DFT results

Mg3MnO4 in Pm-3m, -1% biaxial strain in the (001) plane / PET-OMat-S (machine-learned potential) / cell volume per atom 10 Å^3/atom